First-principles data

[r2SCAN+U+rVV10] monoclinic CrRuSbO7 in Cc: crystallographic density Dx = 6.13 g/cm3, formation energy ΔEcp relative to the most competing phases = 62 meV per atom, total DOS at the Fermi energy = 0.20 per eV per atom